{"compound": "Mg3Cd4Se7 (magnesium cadmium selenide)", "space_group": "No. 160", "method": "GGA-PBEsol", "elastic Debye temperature θD [K]": 200.8}
{"compound": "BiInF6 (bismuth indium fluoride)", "space_group": "No. 148", "method": "GAM", "remark": "doubtful: it relaxed to a cell whose proportions differ from the given one's by over 8%", "elastic Debye temperature θD [K]": 206.5}
{"compound": "Ca4AgPd3Zn2 intermetallic", "space_group": "No. 5", "method": "GGA-PBEsol", "elastic Debye temperature θD [K]": 267.1}
{"compound": "ZrV2S (zirconium vanadium sulfide)", "space_group": "No. 63", "system": "keeping the ZrTi2S lattice", "method": "r²SCAN", "elastic Debye temperature θD [K]": 475.5}